First-principles data

V4Mn2C5 (C2/m, monoclinic) | r²SCAN | shear modulus 160 GPa | Young's modulus 387 GPa
CrMn7BeAl3B8 (Pmm2, orthorhombic) | r²SCAN | shear modulus 151 GPa | Young's modulus 327 GPa
Ba2MgMoO6 (Fm-3m, cubic) | r²SCAN | shear modulus 82 GPa | Young's modulus 204 GPa
Ti6Co16Si7 (Fm-3m, cubic) | r²SCAN | shear modulus 123 GPa | Young's modulus 305 GPa
CuZn2(PO4)2 (I4cm) | r²SCAN | shear modulus 26 GPa | Young's modulus 72 GPa
YFeAl2 (Cmcm, orthorhombic) | r²SCAN | shear modulus 51 GPa | Young's modulus 128 GPa
Mg2VO3 (Cm, monoclinic) | r2SCAN+U | shear modulus 124 GPa | Young's modulus 301 GPa
orthorhombic perovskite SrTcO3 (Pnma, orthorhombic) | r²SCAN | shear modulus 80 GPa | Young's modulus 210 GPa